Crystal & Method & Remark & Result \\
\hline
single V adatom on the Ti(0001) surface & DFT (PBEsol) & the program warned about an electronic state & closest Ti separation at the energetically most favourable adsorption site 2.46 angstrom; adatom z coordinate at its ground-state site, with the clean surface's topmost atom at z = 0 1.74 angstrom; adatom spin moment magnitude (Hirshfeld) at the preferred adsorption site 2.33 Bohr magnetons \\
single W adatom on the bare Ti termination of TiN(111) & rev-vdW-DF2 & the program warned about an electronic state & nearest-neighbor Ti distance at the saddle point of the minimum-barrier hop 2.43 angstrom; h$_{TS}$ of the easiest hop (zero at the clean surface's outermost atom) 1.85 angstrom; Bader charge at the saddle point for the most favorable hop -0.93 e; unsigned Hirshfeld spin moment of the adatom in the transition state for the easiest hop 0.30 Bohr magnetons \\